Simulation summary

formula, symmetry, theory, remark, maximum atomic magnetic moment μ_max [μB], μ_0M [T], abs(P(E_F)) [%]
Co2CeGe2, "I4/mmm, tetragonal", r2SCAN meta-GGA, -, 1.05, 0.14, 17
NbHoGe, "P4/nmm, tetragonal", r2SCAN meta-GGA, 4f moments left out, 0.20, 0.13, 32